Compound	Space group	Functional	AFQMC cohesive energy density [eV/Å³]
θ-Al2O3	C2/m	derived from r²SCAN and from AFQMC on cohesion (with the RPA's size correction)	0.686
ordered In₀.₂₅Al₀.₇₅N	Cm, No. 8	derived from r²SCAN and from AFQMC on cohesion (with the RPA's size correction)	0.454
BeCN₂	I4̄m2, No. 119	derived from r²SCAN and from AFQMC on cohesion (with the RPA's size correction)	0.601
BeWN2	P63mc	derived from r²SCAN and from AFQMC on cohesion (with the RPA's size correction)	0.723
calcite-type aluminium orthoborate	-	derived from r²SCAN and from AFQMC on cohesion (with the RPA's size correction)	0.834
LiB2CN	Pnma	derived from r²SCAN and from AFQMC on cohesion (with the RPA's size correction)	0.877
beryllium monoxide (BeO)	Fm3̄m, No. 225	derived from r²SCAN and from AFQMC on cohesion (with the RPA's size correction)	0.956
calcite-type scandium orthoborate	-	derived from r²SCAN and from AFQMC on cohesion (with the RPA's size correction)	0.696